## LaHg2 (P6/mmm)
PET-OMAD-S (machine-learned potential) results
isotropic shear modulus μ (Hill approximation): 25.30 GPa
Hill-averaged Young's modulus: 66.32 GPa
elastic stiffness c11: 116.7 GPa
elastic stiffness c12: 53.98 GPa
elastic stiffness c13: 38.64 GPa
elastic stiffness c33: 62.86 GPa

## BaSrCd₄As₄ (C2/m, #12)
GGA-PBEsol results
isotropic shear modulus μ (Hill approximation): 28.60 GPa
Hill-averaged Young's modulus: 72.59 GPa
maximum zone-centre vibrational frequency of the computational cell: 179.1 cm⁻¹
alloy formation enthalpy from the P3̄m1 parent compounds BaCd₂As₂ and SrCd₂As₂: 4.271 meV/atom
Poisson's ratio (Voigt–Reuss–Hill average): 0.269
polycrystalline P-wave velocity: 3.813 km s⁻¹

## CoCuIn₂ (Fm3̄m, #225)
PET-OMat-S (machine-learned potential) results
isotropic shear modulus μ (Hill approximation): 26.20 GPa
Hill-averaged Young's modulus: 72.37 GPa
elastic stiffness c11: 114.3 GPa
elastic stiffness c12: 94.86 GPa
elastic stiffness c44: 49.62 GPa
Poisson's ratio (Voigt–Reuss–Hill average): 0.381

## 1T-SnSSe, (0001) biaxial strain, ε = +3%
PBE+D3(BJ) results
isotropic shear modulus μ (Hill approximation): 19.46 GPa
Hill-averaged Young's modulus: 48.53 GPa
elastic stiffness c11: 93.87 GPa
elastic stiffness c12: 25.33 GPa
elastic stiffness c13: 18.39 GPa

## NaH (Fm-3m), at 12 GPa
GGA-PBE results
isotropic shear modulus μ (Hill approximation): 33.77 GPa
Hill-averaged Young's modulus: 86.02 GPa
elastic stiffness c11: 128.1 GPa
elastic stiffness c12: 30.96 GPa
elastic stiffness c44: 26.39 GPa

## w-boron nitride (P6₃mc, #186)
PET-OMAD-S (machine-learned potential) results
isotropic shear modulus μ (Hill approximation): 360.6 GPa
Hill-averaged Young's modulus: 813.9 GPa
elastic stiffness c11: 881.5 GPa
elastic stiffness c12: 163.6 GPa
elastic stiffness c13: 47.19 GPa
elastic stiffness c33: 1008 GPa
experiment: BN (cubic, F-43m): shear modulus 409 GPa (isotropic average); BN (phase not stated): Young's modulus 83 GPa (ceramic, hot pressed, about 5% porosity)

## 2H-silicon carbide, under 2 GPa
GGA-PBEsol results
isotropic shear modulus μ (Hill approximation): 186.1 GPa
Hill-averaged Young's modulus: 440.0 GPa
elastic stiffness c11: 514.6 GPa
elastic stiffness c12: 118.2 GPa
elastic stiffness c13: 63.05 GPa
experiment: SiC (phase not stated) at ambient pressure: shear modulus 190 GPa (ceramic), Young's modulus 420 GPa (fibre)

## L12 CuPd₃
PET-OMAD-S (machine-learned potential) results
isotropic shear modulus μ (Hill approximation): 48.31 GPa
Hill-averaged Young's modulus: 133.0 GPa
maximum zone-centre vibrational frequency of the computational cell: 237.8 cm⁻¹
enthalpy of mixing ΔH_mix with respect to pure Fm3̄m palladium and Fm3̄m copper: -52.06 meV/atom
Poisson's ratio (Voigt–Reuss–Hill average): 0.377
polycrystalline P-wave velocity: 4.608 km s⁻¹

## rock-salt scandium phosphide (Fm3̄m, #225)
PET-OMat-S (machine-learned potential) results
isotropic shear modulus μ (Hill approximation): 59.37 GPa
Hill-averaged Young's modulus: 146.3 GPa
elastic stiffness c11: 207.3 GPa
elastic stiffness c12: 33.14 GPa
elastic stiffness c44: 45.73 GPa
Poisson's ratio (Voigt–Reuss–Hill average): 0.233

## zinc-blende cadmium sulfide (F4̄3m, #216)
GGA-PBEsol results
isotropic shear modulus μ (Hill approximation): 17.50 GPa
Hill-averaged Young's modulus: 47.94 GPa
elastic stiffness c11: 74.11 GPa
elastic stiffness c12: 54.85 GPa
elastic stiffness c44: 26.08 GPa
experiment: CdS (P63mc): shear modulus 15 GPa; CdS (hexagonal, P63mc): Young's modulus 42 GPa (polycrystal, 293 K)

## antiperovskite Sr3NSb (Pm-3m), +1.6% biaxial strain in the (111) plane
GGA-PBEsol results
isotropic shear modulus μ (Hill approximation): 39.25 GPa
Hill-averaged Young's modulus: 91.44 GPa
energy difference ΔE with respect to the unstrained lattice: 4.680 meV/atom
average in-plane stress (σ_xx + σ_yy)/2 (tensile > 0): 1.742 GPa
Poisson's ratio (Voigt–Reuss–Hill average): 0.165

## AlBNAs (R3m, #160)
PET-OMAD-S (machine-learned potential) results
isotropic shear modulus μ (Hill approximation): 88.27 GPa
Hill-averaged Young's modulus: 220.6 GPa
elastic stiffness c11: 298.0 GPa
elastic stiffness c12: 80.59 GPa
elastic stiffness c13: 64.93 GPa
elastic stiffness c33: 303.4 GPa

## rock-salt calcium telluride
LDA results
isotropic shear modulus μ (Hill approximation): 27.60 GPa
Hill-averaged Young's modulus: 68.60 GPa
elastic stiffness c11: 104.9 GPa
elastic stiffness c12: 14.25 GPa
elastic stiffness c44: 19.56 GPa
maximum zone-centre vibrational frequency of the computational cell: 182.5 cm⁻¹

## CaAuSb (F4̄3m, #216)
PET-OMAD-S (machine-learned potential) results
isotropic shear modulus μ (Hill approximation): 31.67 GPa
Hill-averaged Young's modulus: 81.14 GPa
elastic stiffness c11: 97.40 GPa
elastic stiffness c12: 43.86 GPa
elastic stiffness c44: 35.44 GPa
Poisson's ratio (Voigt–Reuss–Hill average): 0.281

## In₂GaP₃ (I4̄m2, #119)
GGA-PBEsol results
isotropic shear modulus μ (Hill approximation): 37.05 GPa
Hill-averaged Young's modulus: 94.79 GPa
elastic stiffness c11: 128.2 GPa
elastic stiffness c12: 30.31 GPa
elastic stiffness c13: 55.22 GPa